| Crystal | Symmetry | Theory | Result |
|---|---|---|---|
| LiCuUTe3 | P21/m | r2SCAN+rVV10 | calculated band gap with SOC 0.00 eV |
| LaMnRuGe2 | I-4m2 | r²SCAN | formation energy -0.68 eV atom⁻¹ |
| C14H12N4O5 | P-1 | r2SCAN+rVV10 | m_e* 34.00 mₑ |
| Mg5Pd6P | Cmmm | r²SCAN | volume-normalized absorption cross section of a small nanosphere in water (400–700 nm) 28 μm²/μm³; volume-normalized absorption cross section of a small nanosphere in water (700–1350 nm) 5.2 μm²/μm³ |
| intermetallic Hf3Cu6Ga5 | Immm | r²SCAN | formation energy -0.34 eV atom⁻¹ |
| Na3LiMo2O6 | P-1 | r2SCAN+U | total magnetic moment per atom 0.00 μB per atom |
| Ca3La3Sn4 | Amm2 | r²SCAN | magnetic polarization J 0.027 T; spin polarisation P(E_F) -26 % |
| AuS2SeSnY | Cmcm | r2SCAN+rVV10 | minimum Au–S interatomic distance 2.35 angstrom; minimum Y–S interatomic distance 2.76 angstrom; minimum Y–Se interatomic distance 2.77 angstrom; minimum Sn–Se interatomic distance 2.78 angstrom |